Calculated properties

At the r²SCAN shifted to the HSE06 gap level, CsTlF₂ (cesium thallium fluoride) (#12) shows a photon energy at which the direct absorption coefficient reaches 1 μm⁻¹ of 4.86 eV, a computed absorption onset relative to the band gap of 0.13 eV, a photon energy at which the direct absorption coefficient reaches 10 μm⁻¹ of 5.05 eV, an optical absorption coefficient for vertical transitions at a wavelength of 589 nm of 0.00 per μm and an ideal solar cell efficiency for a 0.5 μm thick absorber with direct absorption only of 0.0 %.
At the r²SCAN shifted to the HSE06 gap level, Li₄Ge₃SiO₁₀ (#1) shows a photon energy at which the direct absorption coefficient reaches 1 μm⁻¹ of 5.94 eV, a computed absorption onset relative to the band gap of 0.15 eV, a photon energy at which the direct absorption coefficient reaches 10 μm⁻¹ of 6.94 eV, an optical absorption coefficient for vertical transitions at a wavelength of 589 nm of 0.00 per μm and an ideal solar cell efficiency for a 0.5 μm thick absorber with direct absorption only of 0.0 %.
At the r²SCAN+rVV10 shifted to the HSE06 gap level, In(SeO₃)Cl (#61) shows a photon energy at which the direct absorption coefficient reaches 1 μm⁻¹ of 5.24 eV, a computed absorption onset relative to the band gap of 0.23 eV, a photon energy at which the direct absorption coefficient reaches 10 μm⁻¹ of 5.52 eV, an optical absorption coefficient for vertical transitions at a wavelength of 589 nm of 0.00 per μm and an ideal solar cell efficiency for a 0.5 μm thick absorber with direct absorption only of 0.0 %.
At the r²SCAN+U shifted to the HSE06 gap level, Ba₃Fe₂O₆ (barium iron oxide) (#139) shows a photon energy at which the direct absorption coefficient reaches 1 μm⁻¹ of 3.65 eV, a computed absorption onset relative to the band gap of 0.63 eV, a photon energy at which the direct absorption coefficient reaches 10 μm⁻¹ of 3.96 eV, an optical absorption coefficient for vertical transitions at a wavelength of 589 nm of 0.00 per μm and an ideal solar cell efficiency for a 0.5 μm thick absorber with direct absorption only of 0.7 %.
At the r²SCAN shifted to the HSE06 gap level, RbAm(CO₃)₂ (#15) shows a photon energy at which the direct absorption coefficient reaches 1 μm⁻¹ of 3.38 eV, a computed absorption onset relative to the band gap of 0.12 eV, a photon energy at which the direct absorption coefficient reaches 10 μm⁻¹ of 3.44 eV, an optical absorption coefficient for vertical transitions at a wavelength of 589 nm of 0.00 per μm and an ideal solar cell efficiency for a 0.5 μm thick absorber with direct absorption only of 1.6 %.
According to r²SCAN shifted to the HSE06 gap, Li₃BrCl₂ (#43) has a photon energy at which the direct absorption coefficient reaches 1 μm⁻¹ of 6.72 eV, a computed absorption onset relative to the band gap of 0.09 eV, a photon energy at which the direct absorption coefficient reaches 10 μm⁻¹ of 7.36 eV, an optical absorption coefficient for vertical transitions at a wavelength of 589 nm of 0.00 per μm and an ideal solar cell efficiency for a 0.5 μm thick absorber with direct absorption only of 0.0 %.
At the r²SCAN+rVV10 shifted to the HSE06 gap level, CIF3 (Cmce) shows a photon energy at which the direct absorption coefficient reaches 1 μm⁻¹ of 4.99 eV, a computed absorption onset relative to the band gap of 0.39 eV, a photon energy at which the direct absorption coefficient reaches 10 μm⁻¹ of 5.08 eV, an optical absorption coefficient for vertical transitions at a wavelength of 589 nm of 0.00 per μm and an ideal solar cell efficiency for a 0.5 μm thick absorber with direct absorption only of 0.0 %.
At the r²SCAN+U shifted to the HSE06 gap level, 6H-Ba₃Cr₂WO₉ (#194) shows a photon energy at which the direct absorption coefficient reaches 1 μm⁻¹ of 3.45 eV, a computed absorption onset relative to the band gap of 0.18 eV, a photon energy at which the direct absorption coefficient reaches 10 μm⁻¹ of 3.65 eV, an optical absorption coefficient for vertical transitions at a wavelength of 589 nm of 0.00 per μm and an ideal solar cell efficiency for a 0.5 μm thick absorber with direct absorption only of 1.5 %.